a (001) superlattice of perovskite SrTiO3 and SrZrO3, 3 and 1 cation planes in turn, stress-free, space group Pc, pseudocubic axes a ≤ b, single domain at 0 K and fixed strain / LDA (remark: the same calculation in r2SCAN+rVV10 missed its lab check; the cell is polar, so this may be a frozen ferroelectric's response; its symmetry isn't settled; omits the quantum motion that keeps real SrTiO3 non-polar) / lower bound on the mean static permittivity 170 / out-of-plane εs 102 / lower bound on the static permittivity along a 210 / lower bound on the static permittivity along b 210 / static k value in the c direction 102